compound, space group, system, theory, remark, result
amorphous In-Ga-Zn oxide (In:Ga:Zn = 2:1:2), -, "O atom (bonded to 3 Zn; 3.73 Å from the defect) at interstitial H (charge -1; as a hydroxyl; nearest metals Zn at 2.6 Å, In at 2.6 Å, In at 2.9 Å, In at 2.9 Å and In at 3.0 Å)", LAK on r²SCAN geometries, "such values missed their lab check; a learned potential made the glass; it may ionize in a larger cell; metals trap two of the electrons, and in HSE06 such forms are almost never as stable as charge +1", ¹⁷O quadrupole coupling constant (C_Q) 2.94 MHz
TaSi2, P6222, "Be migration by the vacancy mechanism, on Si's site, paired with a vacancy of Si", r²SCAN, -, magnetic moment of Be at the transition state 0 Bohr magnetons; relaxation volume at the saddle point -1.9 Å³; closest Be-Si contact in the saddle-point configuration 2.45 Å; closest Be-Ta contact in the saddle-point configuration 2.58 Å
amorphous In-Ga oxide (In:Ga = 1:2), -, "O atom (bonded to 1 In and 2 Ga; 3.45 Å from the defect) at interstitial H (charge -1; as H on metal; nearest metals Ga at 1.7 Å, In at 1.9 Å, Ga at 3.0 Å, Ga at 3.3 Å and In at 3.3 Å)", HSE06 on r²SCAN geometries, such values missed their lab check; a learned potential made the glass; usually not the lowest form at this charge, ¹⁷O quadrupole coupling constant (C_Q) 4.17 MHz
clean GaAs(110) with adsorbed GeH4, -, "molecular adsorbate, areal density 0.74 nm⁻²", r²SCAN+rVV10, -, "substrate deformation energy E_def,sub 0.02 eV; ΔE_def of the adsorbate 0.03 eV; interaction energy of the strained adsorbate and surface in the distortion/interaction analysis -0.42 eV; nonlocal dispersion contribution to the adsorption energy -0.17 eV; ΔZPVE upon adsorption 0.02 eV; ω_max of the adsorbate (harmonic) 2193 cm^-1"